Computed values

reaction Ru(CH2CHCHCH2)(PhEt)* → Ru(CH2CHCHCH)(PhEt)* + H* on Ru(0001) precovered with 1.3 PhEt per nm², 1.59 nm² cell, PhEt: ethylbenzene by harmonic transition-state theory on r2SCAN+rVV10//rev-vdW-DF2 (remark: the same calculation in rev-vdW-DF2 missed its lab check on clean surfaces' barriers; may be too fast, as any rise to the separated fragments isn't counted) → log10 of the forward rate constant in s⁻¹ at 200 °C 12.3, log10 of the forward rate constant in s⁻¹ at 300 °C 12.3, log10 of the forward rate constant in s⁻¹ at 400 °C 12.3, common logarithm of the reaction probability per surface collision from the gas phase at 300 °C, layer blocking not included 0.0
the reaction CH2CHCCH* → CH2CHCC* + H* on Mo(321) by harmonic transition-state theory on rev-vdW-DF2 (remark: this method missed its lab check on barriers) → log10 of the forward rate constant in s⁻¹ at 200 °C 5.1, log10 of the forward rate constant in s⁻¹ at 300 °C 6.6, log10 of the forward rate constant in s⁻¹ at 400 °C 7.6, log10 of the backward rate constant in site⁻¹ s⁻¹ at 300 °C and unit coverages 4.6, log10 of the reaction probability per incident gas molecule at 300 °C 0.0